CoNi₃Cu₂ (P3̄m1, #164) was studied in DFT-PBEsol, where its formation energy per atom equals 0.04 eV atom⁻¹. Within DFT-r2SCAN, WPbO₄ (P2₁3, #198) (lattice parameters set to WSnO₄ values) is found to have a theoretical bandgap energy of 4.84 eV. Experiment gives unstrained WPbO4 (scheelite, I41/a) a band gap of 3.9 eV. Within DSH, fcc argon (pressure: 3 GPa) is found to have a theoretical lowest direct bandgap of 14.31 eV. In the lab, Ar (fcc, Fm-3m) at ambient pressure shows a band gap of 14.2 eV. Mg₂AgGaTe₃Se (Cc, #9) was studied in AM05, where its average electron effective mass equals 0.11 m_e. Within mBJ, Mg₂Cd₃ZnS₆ (P2/m, #10) (-3% [001] uniaxial strain) (remark: doubtful: the cell's symmetry or starting geometry may have kept it from a lower structure) is found to have a theoretical lowest direct bandgap of 2.158 eV. Within DFT (LDA), UAgAl (P6₃/mmc, #194) (remark: doubtful: it includes the strain energy of another functional's geometry) is found to have a formation energy per atom of 0.12 eV atom⁻¹. Within DFT (LDA), HfMnIr2Co2Ga2 (P-4m2) (remark: doubtful: the result may have an error that comes from the set-up or the analysis) is found to have a MAE (positive for easy axis) of 0.003 meV/atom and a uniaxial magnetocrystalline anisotropy constant Ku (positive for easy axis) of 0.040 MJ/m³. Hf₈CoPd₃ (P4/mmm, #123) was studied in DFT-PBEsol, where its mass per unit volume equals 13.67 g/cm^3, its mean distance to the closest neighbouring atom equals 2.815 angstrom, its cell length a equals 3.211 angstrom, its lattice constant c equals 21.28 angstrom and its mean first-shell distance at the Hf site equals 3.073 angstrom.